{"formula": "AlF3", "case": "F primary knock-on atom (PKA), α-AlF3 structure, struck atom bonded to 2 Al, 176-atom cell, T = 0 K, recoil about 3° off [-1010] and 78° off the nearest bond vector, passing 0.2 Å from the F atom 3.4 Å ahead, one 20.6 eV recoil run", "xc": "r2SCAN molecular dynamics", "potential energy over the perfect crystal's (at 29.85 fs) [eV]": 10.52, "potential energy over the perfect crystal's (at 44.76 fs) [eV]": 12.45, "potential energy over the perfect crystal's (at 67.89 fs) [eV]": 13.99, "potential energy over the perfect crystal's (at 103.04 fs) [eV]": 12.91, "potential energy over the perfect crystal's (at 152.35 fs) [eV]": 12.24, "potential energy over the perfect crystal's (at 226.94 fs) [eV]": 10.23}
{"formula": "Si2N2O", "case": "recoiling Si atom, sinoite structure, axes c < b < a, bonded to 3 N and 1 O, 200-atom cell at 0 K, kicked about 3° off [100], 59° from pointing at a bonded neighbour, on a line that passes 1.5 Å from the N atom 0.9 Å ahead, one trajectory after a recoil of 51.4 eV", "xc": "PBEsol on r2SCAN geometries", "remark": "not checked against measurements", "potential energy over the perfect crystal's (at the trajectory's highest frame) [eV]": 36.03}